Computed values

Ta3W2Mo in P4/mmm, #123; HSE03 (remark: without LO-TO splitting); top optical phonon 228 cm⁻¹
Ge6SiC in P3m1, #156; PBEsol (remark: without LO-TO splitting); top optical phonon 629 cm⁻¹